DFT results

formula  space group  case  method  result
ZrF4  P21/c  O_F defect, site 4e at 0.01 0.04 0.71, in the growth that favours it most  r²SCAN with HSE06 band edges  formation energy with Fermi level in mid gap 1.42 eV
Na4CdU3N8  R-3m  V_N defect, site 18h at 0.15 0.85 0.1  HSE06  transition level above valence band (+3/+2) 0.51 eV; transition level below conduction band (+3/+2) 1.77 eV; transition level above valence band (+2/+1) 1.08 eV; transition level below conduction band (+2/+1) 1.19 eV; transition level above valence band (+1/0) 1.17 eV; transition level below conduction band (+1/0) 1.10 eV